Computed values

Fe₃Co₃Ni (I4mm, tetragonal), ε_biax = -2.4% in the (110) plane by r2SCAN meta-GGA → V/N 11 A^3/atom
La₆CoSn₂ (P6̄2m, hexagonal), ε_biax = -1.5% in the (0001) plane by PET-OMat-S (machine-learned potential) → V/N 31 A^3/atom
ordered Ba₀.₅Sr₀.₅Co₂P₄ (P4/mmm, tetragonal), ε_biax = +1% in the (001) plane by SevenNet-l3i5 (machine-learned potential) → V/N 17 A^3/atom
Ag₈Cu (C2/m, monoclinic) by DFT (PBEsol) → V/N 16 A^3/atom
Ge₂HgS₂Te (P3̄m1, trigonal), at 1.5 GPa by PET-MAD-S 1.6 (machine-learned potential) → V/N 22 A^3/atom
Hg₃TeSe₂ (Cmc2₁, orthorhombic), uniaxial [001] strain of -1% by DFT (PBEsol) → V/N 31 A^3/atom
CdSnO₂ (Pmm2, orthorhombic), at 8 GPa by rVV10 → V/N 16 A^3/atom
LuZr₄TiGe₄ (P4/m, tetragonal) by r2SCAN meta-GGA → V/N 19 A^3/atom
Ag₇Ni₂ (I4/mmm, tetragonal), Immm starting geometry by EAM (force field) → V/N 16 A^3/atom
B6As5Sb (Cm) by PET-OMAD-S (machine-learned potential) → V/N 14 A^3/atom
HfPdAu₆ (C2, monoclinic) by MACE-MPA-0 (machine-learned potential) → V/N 18 A^3/atom
TlNiInF6 (P312) by DFT (PBEsol) → V/N 17 A^3/atom
Co₃Mn (P6̄m2, hexagonal) by DFT-LDA (remark: doubtful) → V/N 10 A^3/atom
Sn₃SeTe₂ (P3̄m1, trigonal) by r2SCAN meta-GGA → V/N 31 A^3/atom
Pd₅Sn₂ (P4/mmm, tetragonal) by HSE06 hybrid DFT → V/N 17 A^3/atom
ordered Hg₀.₂Zn₀.₈S₀.₄Te₀.₆ (Cm, monoclinic), ε_biax = -2.25% in the (001) plane by DFT (PBEsol) → V/N 25 A^3/atom